{"compound": "Br2 S2 Zr1", "system": "freestanding sheet", "method": "HSE06 hybrid DFT", "electron affinity χ [eV]": 4.31}
{"compound": "Co1 Cu1 Fe1 Sn2", "space_group": "#51", "method": "vdW-DF2", "density of electronic states g(E) within roughly 0.4 eV on either side of the Fermi level [states/eV per atom]": 0.971, "DOS spin polarization near E_F [%]": -17.21, "highest spin magnetic moment among all atomic sites [μB]": 1.734}
{"compound": "Ga1 In1 Se3", "space_group": "#12", "system": "freestanding sheet, 1-layer", "method": "rVV10", "cleaving energy [J/m2]": 0.38}
{"compound": "ZrTe5", "space_group": "Cmcm", "system": "Bi substituting for Zr, 1 in 6", "method": "MACE-MPA-0+D3(BJ) (machine-learned potential)", "substitution energy E_sub [eV]": 3.46}